First-principles data

Within DFT-PBEsol, BaEuRu<sub>2</sub>Ir<sub>2</sub>Ge<sub>4</sub> in C222, no. 21 is found to have a volume of 19 Å3/atom.

PbCd<sub>3</sub>Se<sub>2</sub>Te<sub>2</sub> in Cm, no. 8 was studied in PET-OMAD-S (machine-learned potential), where its volume equals 32 Å3/atom.